Q: What does HSE06-D3(BJ)//r2SCAN+rVV10 give for the reaction B-O-H* + AlMe3 → B-O-AlMe2* + CH4 (next cycle's ligand exchange; following O-H* + BCl3 → O-BCl2* + HCl and then O-BCl2* + H2O → O-BCl(OH)* + HCl and then O-BCl(OH)* + H2O → O-B(OH)2* + HCl; the grafted B is bonded to one O of the surface) on α-cristobalite SiO2(101) at a hydroxyl coverage of 4.9 nm⁻² (one OH per silanol Si) (1.63 nm² surface cell) (remark: not checked against measurements)?
A: The adsorption energy before reaction (negative if bound) is -1.12 eV.

Task: estimate the RPBE//r2SCAN+rVV10 result for the etch step (*Si)SiF3 + H2O(g) → *SiH + SiF3(OH)(g) (H2O breaking the last Si-Si back bond; once the site has reacted with 2 F2) on Si(110) surface with each topmost Si atom bonded to one F atom (1.25 nm² supercell) (remark: not checked against measurements).
Answer: adsorption energy before reaction (negative if bound) 0.02 eV

Q: What does rev-vdW-DF2//r2SCAN+rVV10 give for the etch step F2(g) → F (on a further Ge and a further Ge) + F (on the site's own Ge), with the surface's Ge-Ge parted (the first reaction of F2 near the Ge-Ge back bond of (*Ge)GeF3; once the site has reacted with 2 F2) on F-terminated Ge(100)-(2×1) (one F per dimer atom) (1.28 nm² supercell) (remark: not checked against measurements)?
A: The adsorption energy before reaction (negative if bound) is -0.17 eV and the reaction energy (from the separated reactants to the product) is -4.78 eV.

Q: What does RPBE//r2SCAN+rVV10 give for the reaction O-H* + AlMe3 → O-AlMe2* + CH4 (first ligand exchange) on β-Si3N4(0001) with 6.0 OH and 6.0 NH per nm² (1.50 nm² cell) (remark: not checked against measurements)?
A: The adsorption energy before reaction (negative if bound) is -0.10 eV, the reaction energy (from the separated reactants to the separated products) is -1.52 eV, the reaction energy (from the separated reactants to the separated products, at the best site found) is -1.19 eV, the reaction energy (from the separated reactants to the adsorbed products, before desorption) is -1.38 eV and the desorption energy of the gaseous product is -0.14 eV.